First-principles data

Compound  Space group  System  Theory  Result
C  Fd-3m  Al on C's site next to B on C's site, charge -1, C3v symmetry, atom: the defect's B, with 3 C and 1 Al as neighbours  HSE06 at r²SCAN's lattice  highest single-atom vibrational wavenumber with all other atoms frozen 1043 cm⁻¹
HfZrO4  Pc  complex formed by Si incorporated on the Hf sublattice and Ta incorporated on the Hf sublattice, polar orthorhombic phase, Hf and Zr in alternate (001) planes, charge -1, C1 symmetry, atom: the defect's Si, with 3 O as neighbours  DFT-r2SCAN  highest single-atom vibrational wavenumber with all other atoms frozen 450 cm⁻¹; single-atom vibrational frequency along the axis of intermediate stiffness with all other atoms frozen 398 cm⁻¹; Einstein-oscillator wavenumber ν̃_E for one atom vibrating along its axis of smallest force constant in an otherwise rigid lattice 372 cm⁻¹
zinc-blende AlAs  F-43m  Si on Al's site next to Te on As's site, charge 0, C3v symmetry, atom: the defect's Si, with 3 As and 3 Al as neighbours  DFT-r2SCAN  highest single-atom vibrational wavenumber with all other atoms frozen 321 cm⁻¹; single-atom vibrational frequency along the axis of intermediate stiffness with all other atoms frozen 321 cm⁻¹; Einstein-oscillator wavenumber ν̃_E for one atom vibrating along its axis of smallest force constant in an otherwise rigid lattice 233 cm⁻¹